First-principles data

Calculations on rhombohedral ordered SnS$_{0.8}$Se$_{0.2}$ [R$\bar{3}$m] with DFT (LDA) yield a lowest zone-center optical phonon frequency (negative if imaginary) of -31.25 1/cm.
With DFT-HSE06, we obtain for monoclinic LaAlTe$_2$ [Pm] (uniaxial [001] strain of -1.2%) a lowest zone-center optical phonon frequency (negative if imaginary) of 76.56 1/cm.
Calculations on tetragonal silicon tetraiodide [I$\bar{4}$2m] with rev-vdW-DF2 yield a lowest zone-center optical phonon frequency (negative if imaginary) of 30.74 1/cm.
With PET-OMat-S (machine-learned potential), we obtain for rhombohedral TiMo$_4$ [R$\bar{3}$m] a lowest zone-center optical phonon frequency (negative if imaginary) of 194.6 1/cm.
Calculations on orthorhombic LaBiAl$_2$O$_6$ [Imm2] (uniaxial ε_[100] = +3%, ε$_⊥$ = 0) with DFT-PBEsol (remark: doubtful: this method may have relaxed the cell to another structure than the given one) yield a lowest zone-center optical phonon frequency (negative if imaginary) of 16.79 1/cm.
With DFT (LDA), we obtain for orthorhombic ordered In$_{0.5}$Ga$_{0.25}$Al$_{0.25}$Sb [Amm2] a lowest zone-center optical phonon frequency (negative if imaginary) of 34.11 1/cm.
Calculations on cubic NbCo$_4$Ag [F$\bar{4}$3m] with DFT-PBEsol yield a lowest zone-center optical phonon frequency (negative if imaginary) of 135.4 1/cm.
With optB88-vdW, we obtain for Lu2AsBi [R-3m] a lowest zone-center optical phonon frequency (negative if imaginary) of 82.80 1/cm.